Calculated properties

DFT (PBEsol) run on BaMg2P2O8 (space group R-3) (remark: without LO-TO splitting) finished: ω_max(Γ) = 1146 cm^-1
r²SCAN+D3(BJ) run on VOCl (space group C2/m) finished: magnetic moment per atom = 0.67 μ_B/atom
PET-MAD-S 1.6 (machine-learned potential) run on MgCd2Zn3Se6 (space group P3m1) finished: bulk modulus B_0 = 53 GPa
HSE06 hybrid DFT run on ordered In0.6Al0.4As (space group R3m), uniaxially strained by +4.5% along [0001] finished: computed band-gap energy = 0.59 eV